{"formula": "WMn4Al", "sg": "#216", "xc": "PBEsol", "average DOS within approximately ±0.4 eV of the Fermi level [states/eV per atom]": 1.260, "spin polarisation near the Fermi level [%]": 5.17, "highest spin moment of any atom [μB]": 0.271}
{"formula": "Li2Ba2ZrS5(010)", "sg": "#12", "case": "t_film = 6.0 Å", "xc": "PBEsol", "computed energy gap [eV]": 0.37}